DFT results

LAK on r²SCAN geometries predicts that an O atom (bonded to 1 In and 2 Zn at 1.90 to 2.05 Å) in underdense amorphous InGaZnO4 of density 5.24 g/cm³ (defect-free, quenched sample 7) (remark: such values missed their lab check; a learned potential made the glass) has a nuclear quadrupole coupling constant C_Q of ¹⁷O of 4.87 MHz.